Computed values

ωB97M-V//ωB97X-D3(BJ) gives the gas-phase dissociation AlMe(OH2)⁺ → AlMe + H2O⁺ (remark: not checked against measurements) an energy change on dissociation at 0 K of 6.18 eV.

ωB97M-V//ωB97X-D3(BJ) gives the gas-phase dissociation Al(EtCp)⁺ → Al⁺ + EtCp (remark: not checked against measurements) an energy change on dissociation at 0 K of 2.18 eV.

ωB97M-V//ωB97X-D3(BJ) gives the gas-phase dissociation Co2(CO)8⁻ (rearranged) → Co(CO)4⁻ + Co(CO)4 (remark: not checked against measurements; the double hybrid and the other functionals disagree; spin-contaminated) an energy change on dissociation at 0 K of 0.32 eV.

ωB97M-V//ωB97X-D3(BJ) predicts that the gas-phase dissociation Nb(NtBu)⁺ → Nb⁺ + NtBu (remark: not checked against measurements; unsure, as CCSD(T) disagrees; an atom's spin-orbit lowering may be too small) has an energy change on dissociation at 0 K of 5.37 eV.

ωB97M-V//ωB97X-D3(BJ) gives the gas-phase dissociation Ti(MeCp)Br3⁻ → Ti(MeCp)Br2 + Br⁻ (remark: not checked against measurements) an energy change on dissociation at 0 K of 2.03 eV.

ωB97M-V//ωB97X-D3(BJ) predicts that the gas-phase dissociation Zr(OH)4⁺ → Zr(OH)3 + OH⁺ (remark: not checked against measurements) has an energy change on dissociation at 0 K of 8.03 eV.

ωB97M-V//ωB97X-D3(BJ) gives the SiHFI⁺ + Cl dissociation pathway of isolated SiHFClI⁺ (remark: not checked against measurements) an energy change on dissociation at 0 K of 2.66 eV.

ωB97M-V//ωB97X-D3(BJ) predicts that InFCl₂⁺ → Cl⁺ + InFCl in the gas phase (remark: not checked against measurements) has an energy change on dissociation at 0 K of 5.29 eV.

ωB97M-V//ωB97X-D3(BJ) predicts that the gas-phase dissociation GaH(NEtMe)⁻ → Ga(NEtMe) + H⁻ (remark: not checked against measurements) has an energy change on dissociation at 0 K of 1.86 eV.

ωB97M-V//ωB97X-D3(BJ) gives B(SH)⁺(g) → B(g) + SH⁺(g) (remark: not checked against measurements) an energy change on dissociation at 0 K of 5.41 eV.

ωB97M-V//ωB97X-D3(BJ) gives the gas-phase dissociation YEtCl2⁺ → YEtCl + Cl⁺ (remark: not checked against measurements) an energy change on dissociation at 0 K of 10.50 eV.

ωB97M-V//ωB97X-D3(BJ) gives the InH(NiPr₂)⁺ + H dissociation pathway of isolated InH₂(NiPr₂)⁺ (remark: not checked against measurements) an energy change on dissociation at 0 K of 1.91 eV.

ωB97M-V//ωB97X-D3(BJ) predicts that the SnF⁺ + Br dissociation pathway of isolated SnFBr⁺ (remark: not checked against measurements) has an energy change on dissociation at 0 K of 0.52 eV.

ωB97M-V//ωB97X-D3(BJ) predicts that the gas-phase dissociation CH2ClCH2Cl⁻ (in loosely held pieces) → CH2Cl⁻ + CH2Cl (parent molecule: 1,2-dichloroethane) (remark: not checked against measurements) has an energy change on dissociation at 0 K of 3.53 eV.

ωB97M-V//ωB97X-D3(BJ) predicts that the gas-phase dissociation B(CH2tBu)Cl2⁺ → BCl2 + CH2tBu⁺ (rearranged) (remark: not checked against measurements) has an energy change on dissociation at 0 K of 0.98 eV.

ωB97M-V//ωB97X-D3(BJ) predicts that Pt(C₂H₄)(CO)₃⁺ → C₂H₄⁺ + Pt(CO)₃ (gas phase) (remark: not checked against measurements) has an energy change on dissociation at 0 K of 2.87 eV.

ωB97M-V//ωB97X-D3(BJ) predicts that AsCl₃⁺ → Cl⁺ + AsCl₂ in the gas phase (remark: not checked against measurements) has an energy change on dissociation at 0 K of 5.77 eV.

ωB97M-V//ωB97X-D3(BJ) predicts that the gas-phase dissociation Zr(OEt)⁺ → Zr⁺ + OEt (remark: not checked against measurements; an atom's spin-orbit lowering may be too small; a structure keeps a stray imaginary mode) has an energy change on dissociation at 0 K of 5.33 eV.

ωB97M-V//ωB97X-D3(BJ) predicts that MoF₄(NH₂)⁺ → F⁺ + MoF₃(NH₂) in the gas phase (remark: not checked against measurements) has an energy change on dissociation at 0 K of 12.40 eV.

ωB97M-V//ωB97X-D3(BJ) gives the breakup of the free negative ion ZrCl₃I⁻ into ZrCl₃⁻ and I fragments (remark: not checked against measurements; a ground state's spin is unsure) an energy change on dissociation at 0 K of 3.70 eV.

ωB97M-V//ωB97X-D3(BJ) predicts that the gas-phase dissociation Hdmamp⁺ → dmamp + H⁺ (parent molecule: 1-dimethylamino-2-methyl-2-propanol, dmamp: 1-dimethylamino-2-methyl-2-propoxyl radical) (remark: not checked against measurements) has an energy change on dissociation at 0 K of 10.47 eV.

ωB97M-V//ωB97X-D3(BJ) predicts that the gas-phase dissociation Al(hfac)⁻ → Al + hfac⁻ (hfac: hexafluoroacetylacetonato) (remark: not checked against measurements) has an energy change on dissociation at 0 K of 3.56 eV.

ωB97M-V//ωB97X-D3(BJ) predicts that the dissociation of IrHF₂⁻ into IrF₂ and H⁻ in the gas phase (remark: not checked against measurements) has an energy change on dissociation at 0 K of 4.29 eV.

ωB97M-V//ωB97X-D3(BJ) predicts that the gas-phase dissociation GaCl(NEtMe)⁺ → Ga(NEtMe)⁺ + Cl (remark: not checked against measurements; the ion is at best metastable) has an energy change on dissociation at 0 K of 2.80 eV.

ωB97M-V//ωB97X-D3(BJ) predicts that HfHCl₂⁺ → H⁺ + HfCl₂ in the gas phase (remark: not checked against measurements) has an energy change on dissociation at 0 K of 8.80 eV.

ωB97M-V//ωB97X-D3(BJ) gives the dissociation of NbBr₃⁻ into NbBr₂ and Br⁻ in the gas phase (remark: not checked against measurements) an energy change on dissociation at 0 K of 2.75 eV.

ωB97M-V//ωB97X-D3(BJ) gives the gas-phase dissociation Ti(C5Me5)⁺ → Ti + C5Me5⁺ (remark: not checked against measurements; a ground state's spin is unsure) an energy change on dissociation at 0 K of 4.91 eV.

ωB97M-V//ωB97X-D3(BJ) gives the gas-phase dissociation InMe(OSiH3)⁺ → In(OSiH3)⁺ + CH3 (remark: not checked against measurements) an energy change on dissociation at 0 K of 3.14 eV.

ωB97M-V//ωB97X-D3(BJ) gives the gas-phase dissociation MoCl5⁺ → MoCl4 + Cl⁺ (remark: not checked against measurements) an energy change on dissociation at 0 K of 5.20 eV.

ωB97M-V//ωB97X-D3(BJ) gives the gas-phase dissociation InEtCl2⁻ → InEtCl⁻ + Cl (remark: not checked against measurements) an energy change on dissociation at 0 K of 3.50 eV.

ωB97M-V//ωB97X-D3(BJ) predicts that the gas-phase dissociation SOBr⁺ → SO⁺ + Br (remark: not checked against measurements) has an energy change on dissociation at 0 K of 2.65 eV.

ωB97M-V//ωB97X-D3(BJ) gives the gas-phase dissociation HfCpCl2⁺ → HfCpCl + Cl⁺ (remark: not checked against measurements; a ground state's spin is unsure; spin-contaminated) an energy change on dissociation at 0 K of 11.44 eV.